Crystal & Case & Functional & Remark & Y 3d BE shift vs. YF$_{3}$(g) (solid from E$_{F}$, gas from E$_{vac}$) [eV] \\
\hline
monoclinic ZrO2(010) between TiN(001) electrodes with 5.5 more O per nm² & added Y atom (bonded to 7 O at 2.14 to 2.48 Å; 2.9 Å into the monoclinic ZrO2(010) from the electrode's outer plane) at Y on Zr's site (2.9 Å into the monoclinic ZrO2(010) from the electrode's outer plane) in a stack & PBEsol ΔSCF on r²SCAN geometries & atoms' shifts narrowly missed their lab check; one small model of the interface; the oxide's binding energies are probably too high & -8.81 \\